DFT results

formula & space group & system & theory & result \\
\hline
Ga1 Pd5 Pt6 & Immm & - & mBEEF & density of states within about 0.4 eV of the Fermi energy 1.159 states/eV per atom \\
Nb2 Re1 Se8 W1 & Pmm2 & - & MS-B86bl & density of states within about 0.4 eV of the Fermi energy 0.506 states/eV per atom; spin polarisation near the Fermi level 0.99 %; largest local spin magnetic moment μ_spin 0.108 μ_B \\
C3 Cr2 Ta2 & P-1 & - & r2SCAN meta-GGA & density of states within about 0.4 eV of the Fermi energy 0.475 states/eV per atom \\
Al2 Co1 Cu1 & Fm-3m & neutral cobalt vacancy (V_Co), 32 atoms per supercell & HSE06 hybrid DFT & density of states within about 0.4 eV of the Fermi energy 0.350 states/eV per atom \\
L12 Ni3Fe & Pm-3m & Ga substituting for Ni, 1 in 24 & DFT (PBEsol) & density of states within about 0.4 eV of the Fermi energy 0.924 states/eV per atom; spin polarisation near the Fermi level -61.31 %; total spin moment per cell 36.44 μ_B; largest local spin magnetic moment μ_spin 2.881 μ_B \\
Ti3Ta4NbC4 & P3m1 & neutral Nb vacancy, 48-atom cell & DFT (PBEsol) & density of states within about 0.4 eV of the Fermi energy 0.680 states/eV per atom \\
alpha-Pt2Si & - & lithium incorporated on the platinum sublattice (Li_Pt), substituted fraction x = 1/32 & HSE06 hybrid DFT & density of states within about 0.4 eV of the Fermi energy 0.229 states/eV per atom \\
Al6 Hf1 Zr5 & C2/m & middle impurity pair & r2SCAN meta-GGA & density of states within about 0.4 eV of the Fermi energy 0.686 states/eV per atom; pair association energy (negative favors association) -0.007 eV \\